We ran r²SCAN+rVV10 with HSE06 band edges on P63/mmc MoS2(0001) on P212121 BaGeO3(001) and found that its valence offset (film less substrate) is 1.36 eV and its conduction offset (film less substrate) is -2.70 eV.